According to PBEsol ΔSCF on r²SCAN+rVV10 geometries, an N atom (in a molecule with no bond to the surface; bonded to 2 C and Ta; N-C 1.45 Å, N-Ta 2.04 Å; one of 4 alike) of intact adsorbed Ta(NMe2)5 on β-Si₃N₄ (0001) facet functionalized with NH₂ at 6.0/nm² and NH at 6.0/nm² (adsorbed at a surface density of 0.67 × 10¹⁴ per cm²) (remark: its lab check passed, but had no case like this) has a N 1s binding energy (referenced to the vacuum level of the adsorbate-free surface, calibrated to one measured line) of 402.10 eV and a ΔBE(N 1s) vs. the substrate peak of 1.55 eV.